An atomically thin sheet of niobium(IV) selenide was studied in GGA-PBEsol, where its work function equals 5.0 eV.